m-HfO2 (-111) slab in vacuum (P21/c, 6 cation layers), bare, doped with 1 Al for Hf and 1 F for O per 44 Å² cell, dopants in the second cation layer by one-shot HSE06 on r2SCAN+rVV10 orbitals and geometries (remark: the same calculation in r2SCAN+rVV10 missed its lab check) → segregation energy relative to the film center (negative = favorable) -0.309 eV per Al